formula, space group, system, functional, result
BaIrIn3, I4mm, -, r2SCAN, formation energy from the elements -0.4 eV atom⁻¹
KCaPu2Br8, P2/m, -, r2SCAN+rVV10, calculated band-gap energy 0.0 eV
LaAg2Al2, P4/nmm, -, r2SCAN, electron occupation of the 3p subshell per aluminum atom 2.4; centre of gravity of the occupied Al 3p states with respect to the Fermi energy -2.34 eV
GdTaO4 (gadolinium tantalate), Cmc21, -, r2SCAN, electron effective mass me* along the a direction 0.62 mₑ; me* along c 5.8 mₑ; me* along b 8.8 mₑ
cubic perovskite AgNiF3, -, -, r2SCAN+U, incompressibility 103 GPa
Ba3Zn2Sb4, C2/m, 121Sb Mössbauer spectrum, r2SCAN+rVV10, mean IS (vs. InSb) 0.01 mm/s
ZrTaRu2, Fm-3m, -, r2SCAN, optical reflectivity R at 450 nm 53 %; optical reflectivity R at 550 nm 51 %; optical reflectivity R at 633 nm 47 %; optical reflectivity R at 650 nm 46 %
BaSeF6, R-3m, -, r2SCAN, ⟨q_Bader⟩(Ba) 1.79 e; ⟨q_Bader⟩(Se) 2.34 e; ⟨q_Bader⟩(F) -0.69 e
CuAu2Sn4, C2/m, -, r2SCAN, incompressibility 74 GPa
C8H12IN3, P-1, -, r2SCAN+rVV10, electron occupation of the 2p subshell per carbon atom 2.8; occupied C 2p band center relative to the valence band maximum -5.88 eV; electron occupation of the 1s subshell per hydrogen atom 0.7; occupied H 1s band center relative to the valence band maximum -6.32 eV; electron occupation of the 2p subshell per nitrogen atom 3.2; occupied N 2p band center relative to the valence band maximum -5.41 eV
Fe2Co5Ni, I4/mmm, -, r2SCAN, 3d-projected local density of states at the Fermi level per eV per iron atom 0.28; 3d-projected local density of states at the Fermi level per eV per cobalt atom 0.49; 3d-projected local density of states at the Fermi level per eV per nickel atom 0.41
CrFe2AlC, P4/mmm, -, r2SCAN, EFG tensor eigenvalue Vzz for Al 0.99 ×10²¹ V/m²; Al quadrupolar asymmetry parameter ηQ 0.12; abs(CQ) for Al 3.52 MHz; highest Al NQR frequency 1.05 MHz; EFG tensor eigenvalue Vzz for C -0.79 ×10²¹ V/m²; C quadrupolar asymmetry parameter ηQ 0.39
La2Cu4InGa3, P-4m2, -, r2SCAN, nearest-neighbour Cu–Ga distance 2.44 angstrom; nearest-neighbour Cu–In distance 2.61 angstrom; nearest-neighbour La–Cu distance 3.24 angstrom
Zr2MoB2, P4/mbm, -, r2SCAN, average Bader volume of Zr 12.7 Å^3; average Bader volume of Mo 18.3 Å^3; average Bader volume of B 12.5 Å^3
Cu2FeF6, P21/c, -, r2SCAN+U, magnetic moment 0.0 μB per atom
CrZn4, I4/m, -, r2SCAN, electron occupation of the 3d subshell per chromium atom 5.3; centre of gravity of the occupied Cr 3d states with respect to the Fermi energy -2.04 eV; electron occupation of the 3d subshell per zinc atom 10; centre of gravity of the occupied Zn 3d states with respect to the Fermi energy -7.76 eV